compound; symmetry; method; net magnetic moment [μB/atom]
BaAg2Te2; Pnma; HSE06+D3; 0.00